First-principles data

1T-hafnium disulfide, silicon substituting for hafnium (Si_Hf)
functional: DD-RSH-CAM
remark: this charge state isn't settled
nearest-neighbour Si–S distance, charge state +2: 2.13 angstrom
off-center distance of the Si dopant, charge state +2: 0.71 angstrom
nearest-neighbour Si–S distance, charge state 0: 2.33 angstrom
off-center distance of the Si dopant, charge state 0: 0.00 angstrom
nearest-neighbour Si–S distance, charge state -1: 2.35 angstrom
off-center distance of the Si dopant, charge state -1: 0.01 angstrom